First-principles data

Interstitial N next to interstitial N in wurtzite AlN (P63mc) (charge -1, spin 1/2, about C1 symmetry, nucleus: N with 2 N at 1.33 to 1.43 Å and 2 Al at 1.80 to 2.04 Å, part of the defect, 1.33 Å from the atom with the most spin) was studied in PBEsol on HSE06 geometries, where its isotropic ¹⁴N hfcc equals 1.70 MHz, its axial part b of the ¹⁴N hyperfine interaction (A∥ = a_iso + 2b) equals 11.6 MHz, its CQ(¹⁴N) equals 3.92 MHz and its net spin within the atom's Voronoi cell equals 0.207 electrons.

A nearest-neighbor Al(B)–N(B) pair in h-BN (#194) (at the measured lattice, charge +1, spin 1/2, about C1 symmetry, nucleus: N with 3 N at 1.34 to 1.40 Å, part of the defect and with the most spin) was studied in DD-PBE0 on HSE06 geometries, where its isotropic ¹⁴N hfcc equals 44.3 MHz, its axial part b of the ¹⁴N hyperfine interaction (A∥ = a_iso + 2b) equals 31.9 MHz, its CQ(¹⁴N) equals -5.57 MHz and its net spin within the atom's Voronoi cell equals 0.464 electrons.